Simulation summary

Crystal & Space group & Method & Average Ti-site bond length (4 nearest neighbors) [Å] \\
\hline
TiGe3Si2N8 & Pm & DFT (PBEsol) & 1.888 \\